First-principles data

At the transition-state theory on optB88-vdW//r2SCAN+rVV10 level, the reaction Hf(NMe2)4 → Hf(NMe2)3* + NMe2* (Hf(NMe2)4 = tetrakis(dimethylamido)hafnium) at a full inhibitor layer of 3-hexyne (bound by hexyne → C6H9* + ½ H2; 3.2 per nm²), less one molecule per cell, on bare cubic TaN(100), distorted (1.54 nm² surface unit cell, gas-phase pressure of 10 Pa) (remark: not checked against measurements; from a constrained structure, not a true saddle; its electronic state is in doubt; the ideal slab's distortion is peculiar to this cell; with estimated vibrations) shows a log k (base 10, k in s⁻¹) for the surface reaction from the adsorbed state at 250 °C of -6.4. According to transition-state theory on optB88-vdW//r2SCAN+rVV10, the reaction MoOCl4 → MoOCl3* + Cl* at a full inhibitor layer of 3-hexyne (bound by hexyne → C6H9* + ½ H2; 2.8 per nm²), less one molecule per cell, on clean TiN(100) surface (1.78 nm² surface unit cell, gas-phase pressure of 10 Pa) (remark: not checked against measurements; its electronic state is in doubt; with estimated vibrations) has an activation energy for reaction out of the adsorbed state from the Arrhenius equation at 400 °C of 0.59 eV, a log k (base 10, k in s⁻¹) for the surface reaction from the adsorbed state at 400 °C of 8.8, a log10(k_−1/s⁻¹) for the reverse step at 400 °C of 11.2 and a lg(rf / s⁻¹) per site, reverse reaction excluded, T = 400 °C of 4.1. According to r2SCAN+rVV10, the reaction O-[C3H9Si]* + Hf(OiPr)4 → O-Hf(OiPr)3* + [C3H9Si]OiPr (Hf(OiPr)4 = tetraisopropoxohafnium) at a full inhibitor layer of (dimethylamino)trimethylsilane (bound by SiMe3(NMe2) + H* → SiC3H9* + C2H7N; 2.5 per nm²) on amorphous HfO2 with 6.7 OH per nm² (1.19 nm² cell) (remark: one patch of a glass that a learned potential made) has a shorter of the two Si-O distances involved in the reaction at the transition state of 1.84 Å, a longer reacting Si-O distance at the transition state of 2.29 Å, a shorter of the two Hf-O distances involved in the reaction at the transition state of 2.13 Å and a longer reacting Hf-O distance at the transition state of 2.16 Å. According to transition-state theory on rev-vdW-DF2//r2SCAN+rVV10, bis(1-dimethylamino-2-propoxo)nickel adsorbed on a full inhibitor layer of (dimethylamino)trimethylsilane (bound by SiMe3(NMe2) + H* → SiC3H9* + C2H7N; 0.7 per nm²) on methylated a-SiO2 representing SiOCH, with surface densities of 2.8 nm⁻² for Si-CH3 and 1.4 nm⁻² for OH (slab cell with a surface area of 1.45 nm²) (remark: not checked against measurements; one patch of a glass that a learned potential made; the slab may have a lower form; with estimated vibrations) has an Arrhenius desorption activation energy of the intact molecule at 250 °C of 0.68 eV, a log10 of the rate constant for non-dissociative desorption in s⁻¹ at 150 °C of 10.9 and a log10 of the rate constant for non-dissociative desorption in s⁻¹ at 250 °C of 12.5.